Computed values

formula  symmetry  theory  remark  E_form [eV atom⁻¹]  measured
Na2Au  I4/mcm  MACE-MPA-0 (machine-learned potential)  -  -0.29  -
CdSnN2  P-4m2  revPBE  doubtful: it includes the strain energy of another functional's geometry  0.39  -
D88 Zr5Si3  -  DFT (PBE)  -  -0.83  formation enthalpy = -138 kcal/mol, or -0.748 eV/atom (298 K)
rhombohedral AgSbTe2  -  DFT-LDA  doubtful: it includes the strain energy of another functional's geometry  -0.07  AgSbTe2 (Fm-3m): formation enthalpy = -44.5 kJ/mol (298 K, EMF)
HfTaGe2  P4/mmm  DFT (PBEsol)  -  -0.29  -
Cs2HgS  Fm-3m  DFT (PBEsol)  -  -0.71  -
MoSeTe  P-6m2  r2SCAN meta-GGA  doubtful: it includes the strain energy of another functional's geometry  -0.50  -
Sr3GeSe4  Pm-3m  revPBE  -  -1.48  -